Computed values

MgO in Fm-3m, Li on Mg's site next to Li on Mg's site, charge -1, spin 1/2, about C2v symmetry, nucleus: Mg with 6 O at 2.06 to 2.14 Å, 4.78 Å from the atom with the most spin, mean of 2 alike by HSE06 (remark: HSE06, which gave the structure, may spread the hole too far; the isotropic part lacks core polarization) => magnesium-25 hyperfine interaction along the principal axis of weakest coupling 0.20 MHz, principal value of A(²⁵Mg) with the second-largest magnitude 0.50 MHz, magnesium-25 hyperfine interaction along the principal axis of strongest coupling 0.51 MHz
hafnium oxide in No. 29, (Mg_Hf–Si_Hf) defect complex, charge -3, spin 1/2, about C1 symmetry, nucleus: Mg with 6 O at 2.11 to 2.27 Å, part of the defect, 3.19 Å from the atom with the most spin by HSE06 (remark: the electron may be partly the host's own; the isotropic part lacks core polarization) => magnesium-25 hyperfine interaction along the principal axis of weakest coupling -1.28 MHz, principal value of A(²⁵Mg) with the second-largest magnitude -1.34 MHz, magnesium-25 hyperfine interaction along the principal axis of strongest coupling -1.79 MHz